Relaxed structures from a DFT study of these cases:
- H2 adsorbed on a full inhibitor layer of aniline (bound by aniline + OH* → C6H6N* + H2O; 3.8 per nm²) on a disordered RuO2 layer on Ru(0001), with 3.8 OH per nm² (a model of ruthenium's native oxide)
- the reaction C6H6N* + H2 → aniline + H* at a full inhibitor layer of aniline (bound by aniline + OH* → C6H6N* + H2O; 3.8 per nm²) on a disordered RuO2 layer on Ru(0001), with 3.8 OH per nm² (a model of ruthenium's native oxide)

They can include metastable forms and reference structures, such as a clean host or a free molecule. Learned potentials proposed many of the starting structures, and made any amorphous part.

A slab (C30H31N5O29Ru91, net moment 2.6 μB), relaxed in r2SCAN+rVV10 with the first 25 atoms held:
186
Lattice="13.485 0 0 -6.7425 11.6784 0 0 0 30" pbc="T T F"
Ru 1.348 0.779 6
Ru 4.045 0.779 6
Ru 6.742 0.779 6
Ru 9.439 0.779 6
Ru 12.136 0.779 6
Ru 0 3.114 6
Ru 2.697 3.114 6
Ru 5.394 3.114 6
Ru 8.091 3.114 6
Ru 10.788 3.114 6
Ru -1.349 5.45 6
Ru 1.348 5.45 6
Ru 4.045 5.45 6
Ru 6.742 5.45 6
Ru 9.439 5.45 6
Ru -2.697 7.786 6
Ru 0 7.786 6
Ru 2.697 7.786 6
Ru 5.394 7.786 6
Ru 8.091 7.786 6
Ru -4.046 10.121 6
Ru -1.349 10.121 6
Ru 1.348 10.121 6
Ru 4.045 10.121 6
Ru 6.742 10.121 6
Ru -1.35 3.9 8.044
Ru 1.348 3.888 8.035
Ru 6.741 3.871 8.018
Ru 9.419 3.879 8.033
Ru -2.671 6.229 8.026
Ru -0.028 6.24 8.035
Ru 2.716 6.241 8.04
Ru 5.393 6.235 8.039
Ru 8.091 6.252 8.031
Ru -1.351 8.569 8.043
Ru 1.353 8.573 8.032
Ru 6.743 8.558 8.019
Ru -5.376 10.918 8.036
Ru -2.71 10.906 8.041
Ru 0.008 1.544 8.068
Ru 8.093 1.537 8.076
Ru 10.789 1.537 8.058
Ru 2.687 1.569 8.085
Ru 5.386 1.555 8.053
Ru 4.037 3.893 8.073
Ru -4.041 8.554 8.053
Ru 4.076 8.59 8.083
Ru -0.009 10.903 8.063
Ru 2.705 10.87 8.062
Ru 5.385 10.916 8.074
Ru 6.764 5.38 10.029
Ru 9.444 5.441 10.021
Ru 1.329 5.512 10.021
Ru 6.818 10.207 10.04
Ru 10.696 3.046 10.07
Ru 5.434 3.09 10.109
Ru -0.049 3.172 10.078
Ru 4.077 5.468 10.118
Ru -2.699 7.724 10.102
Ru -0.014 7.801 10.1
Ru 2.761 7.787 10.11
Ru 8.157 7.784 10.148
Ru 1.245 10.044 10.134
Ru -3.977 10.07 10.113
Ru -1.312 10.151 10.141
Ru 1.324 0.812 10.184
Ru 6.684 0.775 10.151
Ru 9.456 0.843 10.188
Ru 12.183 0.822 10.171
Ru 4.046 0.863 10.167
Ru 8.103 3.029 10.161
Ru 2.597 3.166 10.193
Ru -1.315 5.464 10.23
Ru 5.418 7.704 10.173
Ru 4.225 10.072 10.285
O 2.574 10.735 11.402
O 9.425 2.34 11.597
O -0.765 4.175 11.772
O 9.493 5.062 11.915
O -2.889 9.805 11.863
O 6.819 4.918 11.971
O 1.129 5.942 11.986
O 6.584 0.827 12.084
O 4.069 1.323 12.097
O 5.595 7.465 12.138
O 2.934 7.894 12.092
O 1.348 0.966 12.242
O 11.977 1.178 12.162
O 2.249 3.357 12.152
O 4.036 5.27 12.228
O 8.385 7.627 12.188
Ru 6.801 8.959 12.223
O 5.066 10.005 12.222
Ru 4.206 3.236 12.381
Ru 6.519 11.42 12.376
Ru -3.864 11.513 12.455
Ru -0.324 7.365 12.586
Ru 1.597 9.282 12.607
Ru -2.219 5.401 12.742
Ru -3.057 7.955 12.683
Ru -0.918 10.462 12.717
Ru 6.81 2.719 12.898
O -5.432 10.283 12.9
Ru 8.156 5.776 13.131
Ru 0.801 4.415 13.161
Ru 5.674 5.891 13.291
Ru 2.58 6.321 13.251
O -1.401 8.646 13.473
O 0.676 10.525 13.682
O 5.408 3.838 13.776
O 10.958 3.794 13.821
O -0.582 5.763 13.764
O -3.496 6.412 13.836
O 1.191 7.756 13.783
Ru 11.829 2.031 13.912
O 8.033 3.975 13.891
H 4.342 7.92 13.947
H 7.7 0.59 14.005
Ru 9.41 2.557 13.979
O 0.038 2.887 13.991
N -2.518 11.19 14.023
O 10.274 0.922 14.268
H -4.482 9.337 14.34
N 12.703 0.112 14.376
H 4.59 0.405 14.357
N 7.567 1.55 14.358
O 7.039 6.613 14.437
N 4.259 6.983 14.351
H 2.963 4.046 14.524
H 5.114 11.232 14.478
N 2.224 4.75 14.604
H 1.49 1.379 14.979
C -3.692 9.297 15.081
C -2.713 10.297 15.109
H 9.457 2.815 15.516
C 6.796 11.545 15.473
H 5.627 2.957 15.606
H 3.075 8.954 15.638
C 1.227 0.6 15.684
C 7.165 1.474 15.721
H 0.671 6.632 15.74
C 4.174 7.11 15.758
C 1.812 4.82 15.951
H 8.951 7.597 16.064
C -3.763 8.357 16.107
H 1.906 11.655 16.127
C 6.138 2.252 16.248
H 5.244 5.299 16.175
H 5.532 9.964 16.215
C -1.83 10.353 16.188
H -1.062 11.114 16.209
C 3.522 8.22 16.303
H 2.874 3.028 16.448
C 0.984 5.845 16.413
C 6.433 10.545 16.387
C 7.842 0.568 16.548
C 4.718 6.146 16.603
C 1.996 0.343 16.81
C 2.223 3.811 16.823
H 2.912 0.899 16.975
C -2.861 8.397 17.158
C -1.902 9.408 17.197
C 7.21 10.302 17.506
C 5.785 2.118 17.588
C 0.574 5.837 17.737
C 3.424 8.363 17.678
C -5.12 11.045 17.727
C 7.488 0.451 17.882
H -2.911 7.656 17.946
H 4.982 2.729 17.987
C 4.608 6.294 17.979
H -1.193 9.46 18.016
C 1.798 3.806 18.141
H -0.067 6.635 18.092
H 2.917 9.228 18.09
H 6.913 9.523 18.2
C 6.453 1.22 18.41
C 3.964 7.399 18.523
H 1.279 11.43 18.515
C 0.97 4.822 18.604
H 5.036 5.54 18.63
H -4.499 10.848 18.592
H 2.107 3.004 18.802
H 6.176 1.121 19.452
H 0.635 4.824 19.634
H 3.882 7.508 19.598

A slab (C30H31N5O29Ru91, net moment 1.2 μB), relaxed in r2SCAN+rVV10 with the first 25 atoms held:
186
Lattice="13.485 0 0 -6.7425 11.6784 0 0 0 30" pbc="T T F"
Ru 1.348 0.779 6
Ru 4.045 0.779 6
Ru 6.742 0.779 6
Ru 9.44 0.779 6
Ru 12.136 0.779 6
Ru 0 3.114 6
Ru 2.697 3.114 6
Ru 5.394 3.114 6
Ru 8.091 3.114 6
Ru 10.788 3.114 6
Ru -1.348 5.45 6
Ru 1.348 5.45 6
Ru 4.045 5.45 6
Ru 6.742 5.45 6
Ru 9.44 5.45 6
Ru -2.697 7.786 6
Ru 0 7.786 6
Ru 2.697 7.786 6
Ru 5.394 7.786 6
Ru 8.091 7.786 6
Ru -4.045 10.121 6
Ru -1.348 10.121 6
Ru 1.348 10.121 6
Ru 4.045 10.121 6
Ru 6.742 10.121 6
Ru -1.352 3.899 8.046
Ru 1.348 3.887 8.031
Ru 6.741 3.866 8.017
Ru 9.416 3.875 8.035
Ru -2.669 6.227 8.026
Ru -0.027 6.241 8.034
Ru 2.718 6.242 8.04
Ru 5.389 6.237 8.036
Ru 8.097 6.253 8.023
Ru -1.35 8.57 8.045
Ru 1.353 8.574 8.034
Ru 6.745 8.558 8.021
Ru -5.375 10.917 8.038
Ru -2.709 10.902 8.041
Ru 0.008 1.541 8.068
Ru 8.09 1.541 8.085
Ru 10.787 1.538 8.06
Ru 2.687 1.568 8.083
Ru 5.389 1.555 8.053
Ru 4.04 3.895 8.068
Ru -4.038 8.554 8.051
Ru 4.077 8.592 8.083
Ru -0.009 10.903 8.067
Ru 2.702 10.873 8.063
Ru 5.385 10.917 8.072
Ru 6.767 5.4 10.01
Ru 9.448 5.442 10.019
Ru 1.332 5.512 10.014
Ru 6.814 10.215 10.038
Ru 10.698 3.046 10.074
Ru 5.435 3.09 10.111
Ru -0.047 3.173 10.076
Ru 4.077 5.471 10.119
Ru -2.694 7.721 10.1
Ru -0.013 7.8 10.102
Ru 2.765 7.788 10.11
Ru 8.162 7.779 10.14
Ru 1.244 10.043 10.14
Ru -3.987 10.072 10.11
Ru 1.323 0.808 10.187
Ru 6.683 0.771 10.162
Ru 9.455 0.843 10.189
Ru 12.182 0.818 10.175
Ru 4.049 0.863 10.165
Ru 8.093 3.023 10.192
Ru 2.601 3.163 10.183
Ru -1.313 5.453 10.226
Ru 5.413 7.703 10.177
Ru -1.314 10.144 10.153
Ru 4.222 10.075 10.282
O 2.573 10.735 11.411
O 9.436 2.336 11.602
O -0.715 4.161 11.778
O -2.828 9.806 11.848
O 6.826 5.051 11.934
O 9.493 5.069 11.911
O 1.145 5.955 11.976
O 6.591 0.756 12.117
O 4.075 1.316 12.086
O 2.258 3.326 12.127
O 2.937 7.892 12.096
O 1.349 0.959 12.249
O 11.92 1.148 12.197
O 4.04 5.278 12.236
O 5.586 7.48 12.153
O 8.401 7.638 12.19
Ru 6.803 8.959 12.219
O 5.066 10.004 12.214
Ru 4.199 3.248 12.364
Ru 6.529 11.407 12.376
Ru -3.856 11.503 12.441
Ru -0.32 7.359 12.59
Ru 1.607 9.274 12.615
Ru -2.211 5.391 12.747
Ru -3.034 7.955 12.684
Ru -0.892 10.44 12.73
O -5.416 10.274 12.892
Ru 6.823 2.583 12.961
Ru 0.831 4.435 13.145
Ru 8.152 5.809 13.135
Ru 5.678 5.911 13.285
Ru 2.584 6.325 13.262
O -1.39 8.632 13.501
O 5.446 3.792 13.701
O 10.985 3.764 13.728
O 0.691 10.493 13.721
O 7.977 3.977 13.807
O -0.568 5.746 13.762
O -3.476 6.404 13.837
O 1.195 7.75 13.794
Ru 11.969 2.017 13.904
Ru 9.348 2.647 13.997
O 0.094 2.872 14.023
H 4.334 7.92 13.995
N -2.514 11.19 14.019
H 7.778 0.506 14.087
H 4.595 0.408 14.344
H -4.459 9.316 14.326
N 12.668 0.054 14.361
N 7.67 1.473 14.432
N 4.255 6.974 14.376
H 5.058 11.201 14.435
H 2.986 4.055 14.533
O 7.064 6.604 14.461
N 2.242 4.754 14.61
O 10.58 1.524 14.988
H 1.426 1.304 15.068
C -3.679 9.294 15.079
C -2.716 10.309 15.112
H 9.218 3.165 15.454
C 6.724 11.45 15.478
H 5.739 2.94 15.615
C 1.142 0.506 15.744
H 2.98 8.862 15.705
C 7.244 1.424 15.785
H 0.659 6.604 15.751
C 4.162 7.068 15.787
C 1.807 4.796 15.952
H 8.974 7.59 16.062
C -3.752 8.361 16.11
H 5.448 9.843 16.138
H 5.305 5.295 16.168
C -1.854 10.391 16.208
H -1.1 11.166 16.236
H 1.943 11.581 16.249
C 6.225 2.237 16.28
H 2.867 2.994 16.436
C 0.963 5.806 16.416
C 3.465 8.138 16.355
C 6.34 10.423 16.351
C 7.884 0.519 16.64
C 4.744 6.11 16.612
C 2.205 3.77 16.811
C 1.877 0.228 16.887
H 2.78 0.793 17.095
C -2.868 8.424 17.175
C -1.928 9.453 17.223
C 7.084 10.157 17.488
C 5.843 2.135 17.613
C 0.521 5.767 17.729
C 3.363 8.251 17.733
C -5.26 10.903 17.765
C 7.502 0.434 17.969
H 5.043 2.767 17.985
C 4.63 6.225 17.991
H -2.919 7.69 17.97
C 1.75 3.736 18.119
H -0.135 6.554 18.085
H -1.234 9.524 18.054
H 2.82 9.085 18.162
H 6.771 9.359 18.151
C 6.475 1.235 18.462
C 0.905 4.738 18.583
H 5.09 5.477 18.627
C 3.944 7.293 18.558
H -4.669 10.691 18.647
H 1.266 11.415 18.625
H 2.048 2.923 18.771
H 6.174 1.158 19.5
H 0.546 4.715 19.605
H 3.859 7.377 19.634
